First-principles data

Formula & Space group & System & Functional & Calculated band gap [eV] & measured \\
\hline
K2CuC2O6 & Fdd2 & at 6 GPa & HISS & 5.02 & - \\
stannite copper cadmium tin selenide & - & -3% uniaxial deformation along [100] & HSE06 & 0.59 & unstrained Cu2CdSnSe4 (tetragonal, I-42m): band gap = 0.96 eV \\
Ca$_3$TeO$_6$ (calcium orthotellurate) & No. 148 & - & HSE12s & 6.07 & - \\
D0c AlPt$_3$ & - & - & HSE06 & 0.00 & - \\
Sn$_2$LaKO$_6$ & No. 121 & (001)-plane biaxial strain: +2%, cell clamped out of plane & HSE06@PBE & 2.85 & - \\
CuO2F & C2221 & -3% biaxial strain in the (001) plane & PBEsol+DMFT & 0.00 & - \\
LiCdSeH & R-3m & on the lattice of LiZnSeH & PBEsol0 & 3.04 & - \\
Pb$_2$Cd$_2$S$_2$SeTe & No. 38 & with the lattice vectors of Cd$_2$Hg$_2$S$_2$SeTe & r²SCAN & 0.45 & - \\
V$_6$NO & No. 148 & - & HSE06 & 0.00 & - \\
WCdN$_2$ & No. 194 & - & TASK & 0.00 & - \\
CdGeCl$_6$ & No. 148 & - & DD-r2SCANH & 3.76 & - \\
NbV$_5$Ta & No. 2 & at 20 GPa & HSE06 & 0.00 & - \\